Calculated properties

| formula | symmetry | case | functional | density of states within about 0.4 eV of the Fermi level [states/eV per atom] |
|---|---|---|---|---|
| InCu₂Pd₃ | No. 65 | - | DFT (r2SCAN) | 0.273 |
| Rh₆LaSe₈ | No. 148 | neutral Se-site vacancy (3-fold site), cell size N_atoms = 30 | optB88-vdW | 0.554 |